Computed values

Calculations on In4IrCoSr2 (Amm2, orthorhombic) with r2SCAN yield a volume of 23.9 Å³ per atom.

Calculations on ScInO3 (P6_3/mmc, hexagonal) with GW (G0W0 from PBE) yield a computed band gap of 3.59 eV.

With HSE06, we obtain for AlGa6AsSb6 (Imm2, orthorhombic) (-1% [100] uniaxial strain) a lattice constant a of 4.253 Å, a lattice constant b of 30.10 Å, a lattice constant c of 6.097 Å, a density of 5.323 g/cm³, a mean distance to the nearest neighbour of 2.597 Å and a shortest distance from Al to its first shell of neighbours of 2.526 Å.

Calculations on ordered Sn0.25Si0.75 (R3m, rhombohedral) (under biaxial strain of +0.8% in the (0001) plane) with HSE06 yield a computed band gap of 0.77 eV.

Calculations on Al3BP4 (P63mc) with PBEsol yield an energy of formation of -0.41 eV per atom.

Calculations on In3AlN3As (Cm) with PBEsol yield a volume of 16.5 Å³ per atom.

With r2SCAN, we obtain for Ga2In2Ba (I4/mmm, tetragonal) (under biaxial strain of +2.4% in the (110) plane) a lowest optical phonon at the zone centre (negative if imaginary) of 43.95 cm⁻¹.

Calculations on AsSBr (P-1, triclinic) (external pressure of 4 GPa) with LDA yield a lowest optical phonon at the zone centre (negative if imaginary) of 76.08 cm⁻¹.

Calculations on ordered Mg0.5Cd0.5Se (P-4m2, tetragonal) (under biaxial strain of -1.2% in the (001) plane) with PBEsol on HSE06 bands + SOC yield an electron mobility at 300 K (mean over directions) of 385.1 cm²/(V s), an electron mobility at 300 K (in the strained plane, on average) of 389.1 cm²/(V s), an electron mobility at 300 K (normal to the strained plane) of 377.2 cm²/(V s), a hole mobility at 300 K (mean over directions) of 33.80 cm²/(V s), a hole mobility at 300 K (in the strained plane, on average) of 37.82 cm²/(V s) and a hole mobility at 300 K (normal to the strained plane) of 25.76 cm²/(V s).

Calculations on ordered Sn0.75Ge0.25O2 (P-4m2, tetragonal) (under biaxial strain of +2% in the (110) plane) with HSE06 yield a computed band gap of 2.61 eV.

Calculations on AlV3 (P4/mmm, tetragonal) with PBEsol yield a density of states within about 0.2 eV of the Fermi level of 0.731 states/eV per atom, a mean Fermi velocity of 2.890 10⁵ m/s, a Drude plasma energy (mean over directions) of 3.794 eV, a Drude plasma energy (in the basal plane) of 4.215 eV, a Drude plasma energy (along c) of 2.765 eV and a resistivity times mean free path, ρλ (mean over directions) of 11.69 10⁻¹⁶ Ω m².

With LDA, we obtain for ZrCo2Ge2 (I4/mmm, tetragonal) (under biaxial strain of -0.8% in the (110) plane) a density of states within about 0.2 eV of the Fermi level of 0.605 states/eV per atom, an energy relative to the unstrained cell of 2.117 meV/atom and a mean in-plane stress, positive in tension of -3.076 GPa.

With MS1, we obtain for AlCoTi (I4mm, tetragonal) (-1% [001] uniaxial strain) a computed band gap of 0.00 eV.

Calculations on PbSnBa2O6 (R3, rhombohedral) with MACE-MPA-0 (machine-learned potential) yield a transverse speed of sound in a polycrystal of 2.136 km/s and an elastic Debye temperature of 274.3 K.

Calculations on AsNO (I2_12_12_1, orthorhombic) with PET-OMAD-S (machine-learned potential) yield a shear modulus (Hill average) of 25.42 GPa, a Young's modulus (Hill average) of 62.69 GPa, a Poisson's ratio (Hill average) of 0.233, a longitudinal speed of sound in a polycrystal of 4.374 km/s, a transverse speed of sound in a polycrystal of 2.580 km/s and an elastic Debye temperature of 343.5 K.

With HSE06, we obtain for Hf2MoAu (Fm-3m) (remark: without LO-TO splitting) a top optical phonon of 178 cm⁻¹.

Calculations on S (P3221) (+1.5% uniaxial strain along [0001], other dimensions held) with LDA (remark: doubtful: it relaxed to a cell whose proportions differ from the given one's by over 8%) yield an energy relative to the unstrained cell of 2.171 meV/atom and a uniaxial stress, positive in tension of 2.158 GPa.

Calculations on AlGa2BP4 (P-42m, tetragonal) with PBEsol yield a volume of 17.8 Å³ per atom.

With SevenNet-0 (machine-learned potential), we obtain for AlAuSe2 (P2/c, monoclinic) a volume of 22.9 Å³ per atom.

With RS-DDH, we obtain for CaO a computed band gap of 6.13 eV. In the lab, it shows a band gap of 6.9 eV (rocksalt).

Calculations on WV4Hf (F-43m, cubic) with r²SCAN+SOC yield a volume of 15.0 Å³ per atom.

With r²SCAN+rVV10, we obtain for AlCrBi2O6 (R3, rhombohedral) a hole mass (harmonic mean over directions) of 1.871 m_e and a largest spin moment on one atom of 2.522 μB.

With HISS, we obtain for HfSnO4 (Pmmm, orthorhombic) (with the lattice vectors of SnGeO4) a computed band gap of 6.57 eV.

Calculations on ordered ScSe0.5S0.5 (R-3m, rhombohedral) with LDA yield a lowest optical phonon at the zone centre (negative if imaginary) of 181.8 cm⁻¹.